Formula, Symmetry, Theory, Formation energy per atom [eV per atom]
NiCo₃Lu₂Si₄, C222, PET-OMat-S (machine-learned potential), -0.81